crystal  system  functional  remark  result
α-cristobalite SiO2(101) with 4.9 single silanols per nm²  band of the Si-O stretch of OH bonded to Hf and Si (one mode per cell) at the reacting site before the step O-HfCl3* + iPrOH → O-HfCl2(OiPr)* + HCl (earlier: HfCl4 binds at O-H and loses Cl as HCl), 1.6 nm² cell  r²SCAN+rVV10  -  d_avg of the bonds involved in the stretching mode 1.675 Å; Cartesian force constant of the bonded pair projected onto the bond axis 18.7 eV/Å²
amorphous Si3N4 surface carrying 4.3 × 10¹⁴ NH2/cm² and 4.3 × 10¹⁴ NH/cm²  band of the Hf-N stretch of N bonded to two C and Hf (mixed with the torsion of CH3 bonded to N; one mode per cell) at the reacting site after the step N-H* + Hf(NMe2)4 → N-Hf(NMe2)3* + HNMe2, 1.2 nm² per periodic cell  PBEsol  one small patch, and a learned potential made the glass; the product may have lower forms  d_avg of the bonds involved in the stretching mode 2.074 Å
otherwise hydrogen-terminated Si(110) surface  band of the Si-H stretch of SiH bonded to three Si (2 modes per cell) beside the reacting site before the step PH3(g) → PH2* + H* (at two bonded surface atoms (bare Si and bare Si)), 1.3 nm² per periodic cell  rev-vdW-DF2  -  d_avg of the bonds involved in the stretching mode 1.509 Å